Simulation summary

[vdW-DF2] AlTe (aluminum monotelluride) (R-3m): volume = 35 Å³/atom